DFT (LDA) predicts that monoclinic barium cyanamide (BaCN2) (C2/m, #12) has a calculated band gap Eg of 2.64 eV. DFT (PBEsol) predicts that orthorhombic Co2YSiAs (Fmm2, #42) has a calculated band gap Eg of 0.00 eV. hybrid DFT (HSE06) predicts that tetragonal BiCa2LiO (P4/mmm, #123) has a calculated band gap Eg of 0.96 eV. HISS predicts that hexagonal CoTiGe (P6_3/mmc, #194) (fixed MnCoGe cell) has a calculated band gap Eg of 0.00 eV. r²SCAN+D3(BJ) predicts that trigonal PtSn2S4Se2 (P3m1, #156) has a calculated band gap Eg of 0.61 eV. HISS gives ThSi2-type yttrium disilicide ((001)-plane biaxial strain: +1.5%, cell clamped out of plane) a calculated band gap Eg of 0.00 eV. In experiments on unstrained YSi2 (phase not stated), the band gap is 0 eV (metallic, no gap). RS-DDH gives monoclinic Al3SbS4Se2 (Cm, #8) a calculated band gap Eg of 3.24 eV. DFT (LDA) gives rhombohedral Se4O9 (R-3, #148) a calculated band gap Eg of 1.54 eV. B1WC gives tetragonal Ga2Se2Te (I4_1md, #109) ((100)-plane biaxial strain: +4.5%, cell clamped out of plane) a calculated band gap Eg of 2.16 eV. DFT (r2SCAN) gives B8 magnesium oxide a calculated band gap Eg of 5.34 eV. Experiment gives MgO (rocksalt, Fm-3m) a band gap of 7.67 eV (direct). HISS gives tetragonal Ga2CuAsSe2 (I-4m2, #119) a calculated band gap Eg of 1.38 eV. DD-RSH-CAM predicts that monoclinic CaSr2BaSe4 (P2/m, #10) has a calculated band gap Eg of 3.60 eV. hybrid DFT (HSE06) predicts that orthorhombic Sn2CdPbTe2Se2 (Pmmm, #47) has a calculated band gap Eg of 0.00 eV. hybrid DFT (HSE06) predicts that cubic CuPd7 (Fm-3m, #225) has a calculated band gap Eg of 0.00 eV. B1WC predicts that cubic InHgCl (F-43m, #216) has a calculated band gap Eg of 0.97 eV. hybrid DFT (HSE06) predicts that Pt5Al (P4/mmm) has a calculated band gap Eg of 0.00 eV.